Computed values

EtI adsorbed on α-cristobalite SiO2(101) with 2.4 OSiMe3 and 2.4 OH per nm², adsorbed as the whole molecule, 0.61 per square nanometre
functional: HSE06-D3//r2SCAN+rVV10
remark: not checked against measurements; one of several forms of this termination
adsorption energy (negative if bound): -0.51 eV

RuO$_{4}$ adsorption on Si(100)-2×1 with a single H on each atom of every dimer, adsorbed as the whole molecule, 0.85 per square nanometre
functional: rev-vdW-DF2//r2SCAN+rVV10
remark: not checked against measurements; the gap nearly closes, so it's sensitive to the cell and method; at best metastable, as a reacted form is lower in r2SCAN+rVV10; a bond of the surface opens
adsorption energy (negative if bound): -2.94 eV

H2O adsorbed on fluorinated α-Al2O3(0001), with 15.3 bridging F per nm², coverage 0.73 per nm², intact
functional: r2SCAN+rVV10
remark: not checked against measurements
adsorption energy (negative if bound): -0.16 eV